DFT results

At the r²SCAN level, Ca6Au2N in P21/c, #14 shows an electronic density of states N(EF) with SO coupling of 0.49 per eV per atom.

At the r2SCAN+rVV10 level, Rb2Tl2Te2S in C2/m, #12 shows an electronic density of states N(EF) with SO coupling of 0.06 per eV per atom.

According to r²SCAN, ThCu2In in P63/mmc has an electronic density of states N(EF) with SO coupling of 0.56 per eV per atom.

According to r²SCAN, AgAu4Zn2Si in R-3m, #166 has an electronic density of states N(EF) with SO coupling of 0.27 per eV per atom.

According to r²SCAN, SrRu2Sb2 in I4/mmm, #139 has an electronic density of states N(EF) with SO coupling of 0.31 per eV per atom.

According to r²SCAN, RhPtCu2 in R-3m, #166 has an electronic density of states N(EF) with SO coupling of 0.89 per eV per atom and an atomisation energy per atom including spin-orbit effects of 4.60 eV atom⁻¹.

According to r²SCAN, TiTa3 in Fm-3m, #225 has an electronic density of states N(EF) with SO coupling of 1.38 per eV per atom and an atomisation energy per atom including spin-orbit effects of 6.75 eV atom⁻¹.

At the r²SCAN level, Ce2HfTaN5 in Cmc21, #36 shows an electronic density of states N(EF) with SO coupling of 0.28 per eV per atom.

At the r²SCAN level, ordered Ti2Sn0.5Ge0.5N in P-6m2, #187 shows an electronic density of states N(EF) with SO coupling of 0.62 per eV per atom.

At the r²SCAN level, LaCeHgO2 in I4mm, #107 shows an electronic density of states N(EF) with SO coupling of 0.43 per eV per atom.

At the r2SCAN+rVV10 level, CaMgBi2 in P4/nmm, #129 shows an electronic density of states N(EF) with SO coupling of 0.27 per eV per atom.

According to r²SCAN, CaAuZn3 in I4mm, #107 has an electronic density of states N(EF) with SO coupling of 0.43 per eV per atom.

According to r²SCAN, Hf3Co2Cu3 in P-62m has an electronic density of states N(EF) with SO coupling of 0.69 per eV per atom and an atomisation energy per atom including spin-orbit effects of 5.04 eV atom⁻¹.

At the r2SCAN+rVV10 level, ordered InSb0.5As0.5 in P-4m2, #115 shows an electronic density of states N(EF) with SO coupling of 0.00 per eV per atom.

At the r²SCAN level, TiNb2Te4 in C2/m shows an electronic density of states N(EF) with SO coupling of 0.48 per eV per atom.

According to r²SCAN, TiAu3Zn2 in P4/mmm, #123 has an electronic density of states N(EF) with SO coupling of 0.44 per eV per atom.

According to r²SCAN, Ir2Al2Si in P-3m1, #164 has an electronic density of states N(EF) with SO coupling of 0.37 per eV per atom and an atomisation energy per atom including spin-orbit effects of 5.71 eV atom⁻¹.

At the r²SCAN level, MnFePt2 in P4/mmm, #123 shows an electronic density of states N(EF) with SO coupling of 0.38 per eV per atom and an atomisation energy per atom including spin-orbit effects of 5.05 eV atom⁻¹.

According to r²SCAN, Ba2Au5Ga4 in Fmmm has an electronic density of states N(EF) with SO coupling of 0.43 per eV per atom.

At the r²SCAN level, Zr2Rh2Sn in P4/mbm, #127 shows an electronic density of states N(EF) with SO coupling of 0.46 per eV per atom.

At the r²SCAN level, IrGe2 in Fm-3m, #225 shows an electronic density of states N(EF) with SO coupling of 0.40 per eV per atom.

At the r²SCAN level, Y4Pt3Zn in Imm2, #44 shows an electronic density of states N(EF) with SO coupling of 0.67 per eV per atom and an atomisation energy per atom including spin-orbit effects of 5.22 eV atom⁻¹.

At the r²SCAN level, Zr4NiAu in P4/mcc shows an electronic density of states N(EF) with SO coupling of 0.93 per eV per atom.

According to r²SCAN, ScNbSn in P4/nmm, #129 has an electronic density of states N(EF) with SO coupling of 0.61 per eV per atom.